Simulation summary

We ran r2SCAN+rVV10 on CsAlTi₂O₆ (C2/m) and found that its formation energy is -3.21 eV atom⁻¹.
When VReO4 (I41md) is calculated with r2SCAN+U, the calculated density is 7.79 g/cm³ and the density of states at the Fermi level is 0.154 per eV per atom.